First-principles data

Q: What does GGA-PBE give for NbW (Cmmm) (+1.5% axial strain along [010] at fixed cross-section)?
A: The DOS near E_F (about ±0.2 eV) is 0.682 states/eV per atom, the average v_F is 6.966 10⁵ m/s, the energy relative to the unstrained structure is 3.626 meV/atom and the uniaxial normal stress (compression negative) is 4.341 GPa.

Task: estimate the GGA-PBEsol result for ScSr2VO6 (P4/mmm).
Answer: DOS near E_F (about ±0.2 eV) 0.113 states/eV per atom

Q: What does GGA-PBEsol give for CoPtNi2 (P2/m)?
A: The DOS near E_F (about ±0.2 eV) is 1.319 states/eV per atom, the average v_F is 2.569 10⁵ m/s, the spin polarization near E_F is -68.81 %, the max. atomic spin moment m_s is 1.706 μB, the ħω_p (directional average) is 5.945 eV and the orientation-averaged ρλ product is 5.837 10⁻¹⁶ Ω m².

Q: What does GGA-PBE give for RhCo (R-3m)?
A: The DOS near E_F (about ±0.2 eV) is 1.482 states/eV per atom, the average v_F is 3.467 10⁵ m/s, the spin polarization near E_F is -31.96 % and the max. atomic spin moment m_s is 1.905 μB.

Q: What does GGA-PBEsol give for GaAlNSb (P-6m2)?
A: The DOS near E_F (about ±0.2 eV) is 0.503 states/eV per atom and the average v_F is 3.752 10⁵ m/s.

Task: estimate the GGA-PBEsol result for Hf4CN3 (Cmmm) (+3% uniaxial deformation along [100]).
Answer: DOS near E_F (about ±0.2 eV) 0.251 states/eV per atom, energy relative to the unstrained structure 13.52 meV/atom and uniaxial normal stress (compression negative) 12.21 GPa

Task: estimate the GGA-PBE result for HfCrNbN3 (Imm2) (at 16 gigapascals).
Answer: DOS near E_F (about ±0.2 eV) 0.393 states/eV per atom, spin polarization near E_F 10.20 % and max. atomic spin moment m_s 2.562 μB

Task: estimate the RPBE result for Mg3GaN (Pm-3m).
Answer: DOS near E_F (about ±0.2 eV) 0.316 states/eV per atom, VRH shear modulus G 48.67 GPa, E_Hill 118.0 GPa, elastic stiffness coefficient c11 116.4 GPa, elastic stiffness coefficient c12 44.28 GPa and elastic stiffness coefficient c44 59.48 GPa

Q: What does AM05 give for CoPd3Ni2Si3 (I-4m2)?
A: The DOS near E_F (about ±0.2 eV) is 0.670 states/eV per atom.

Q: What does WC give for ReRu (P3m1)?
A: The DOS near E_F (about ±0.2 eV) is 0.755 states/eV per atom.

Q: What does rSCAN give for Ni3Si (Pm-3m) (remark: doubtful)?
A: The DOS near E_F (about ±0.2 eV) is 0.479 states/eV per atom.

Task: estimate the LDA result for Ga4NPAs2 (Pmm2).
Answer: DOS near E_F (about ±0.2 eV) 0.199 states/eV per atom

Q: What does AM05 give for TiNbRu2 (P4/mmm)?
A: The DOS near E_F (about ±0.2 eV) is 0.754 states/eV per atom and the average v_F is 3.531 10⁵ m/s.

Q: What does LDA give for MoCo2B4 (Immm) (-2% uniaxial deformation along [001])?
A: The DOS near E_F (about ±0.2 eV) is 0.269 states/eV per atom, the energy relative to the unstrained structure is 5.899 meV/atom and the uniaxial normal stress (compression negative) is -12.21 GPa.

Task: estimate the GGA-PBE result for TiFe (Pm-3m) ((001) plane strained biaxially by +3.6%, remaining dimensions unchanged) (remark: doubtful).
Answer: DOS near E_F (about ±0.2 eV) 0.334 states/eV per atom

Q: What does GGA-PBEsol give for MnFe3 (P2/m)?
A: The DOS near E_F (about ±0.2 eV) is 1.081 states/eV per atom, the average v_F is 2.655 10⁵ m/s, the spin polarization near E_F is 41.88 % and the max. atomic spin moment m_s is 2.088 μB.

Task: estimate the RPBE result for TiAl (P4/nmm) (+3% axial strain along [110] at fixed cross-section).
Answer: DOS near E_F (about ±0.2 eV) 1.026 states/eV per atom and uniaxial normal stress (compression negative) 3.757 GPa

Task: estimate the LDA result for epsilon-TaN (P-62m) (biaxial ε_∥ = -1.5%, (10-10) plane).
Answer: DOS near E_F (about ±0.2 eV) 0.099 states/eV per atom

Q: What does GGA-PBE give for MgZnSe2 (P4/mmm) (under +2.25% shear between [110] and [001]) (remark: doubtful)?
A: The DOS near E_F (about ±0.2 eV) is 0.139 states/eV per atom.

Q: What does PW91 give for HfZrTi2Si4 (Pm) (+2.4% biaxial strain in the (001) plane)?
A: The DOS near E_F (about ±0.2 eV) is 0.293 states/eV per atom.

Task: estimate the optB86b-vdW result for Ni4SiGe (P-6m2).
Answer: DOS near E_F (about ±0.2 eV) 0.572 states/eV per atom

Task: estimate the AM05 result for Ag3Cu3Sn2 (Pmm2).
Answer: DOS near E_F (about ±0.2 eV) 0.272 states/eV per atom

Q: What does LDA give for Cu2In (P6_3/mmc) (constrained to the Au2In lattice)?
A: The DOS near E_F (about ±0.2 eV) is 0.330 states/eV per atom.

Q: What does LDA give for Ga4As3Bi (Pmm2) (at 6 GPa)?
A: The DOS near E_F (about ±0.2 eV) is 0.013 states/eV per atom.

Task: estimate the GGA-PBE result for Ti5NiBSi2 (Amm2) (biaxial ε_∥ = +2%, (001) plane).
Answer: DOS near E_F (about ±0.2 eV) 0.932 states/eV per atom

Q: What does r²SCAN give for Pd2Ni2GeSi3 (Pm) (biaxial ε_∥ = -0.75%, (010) plane)?
A: The DOS near E_F (about ±0.2 eV) is 0.243 states/eV per atom, the energy relative to the unstrained structure is 1.036 meV/atom and the average in-plane stress (σ_xx + σ_yy)/2 (tensile > 0) is -1.596 GPa.

Task: estimate the LDA (VWN) result for NbSiC2 (R3m).
Answer: DOS near E_F (about ±0.2 eV) 0.468 states/eV per atom and average v_F 3.366 10⁵ m/s

Task: estimate the vdW-DF-cx result for MoReSe4 (P-6m2).
Answer: DOS near E_F (about ±0.2 eV) 0.548 states/eV per atom

Task: estimate the WC result for Cd3SeTe2 (P-3m1) (at 3 GPa) (remark: doubtful).
Answer: DOS near E_F (about ±0.2 eV) 0.332 states/eV per atom

Q: What does r²SCAN give for Si2VMo2N5 (R3m) (+0.75% uniaxial deformation along [0001])?
A: The DOS near E_F (about ±0.2 eV) is 0.394 states/eV per atom.

Q: What does GGA-PBE give for Fe5Co3Ni2 (P4/mmm)?
A: The DOS near E_F (about ±0.2 eV) is 1.043 states/eV per atom, the spin polarization near E_F is -70.94 % and the max. atomic spin moment m_s is 2.680 μB.

Q: What does GGA-PBEsol give for ZrWN (Cm) (on the lattice of TiWN)?
A: The DOS near E_F (about ±0.2 eV) is 0.300 states/eV per atom.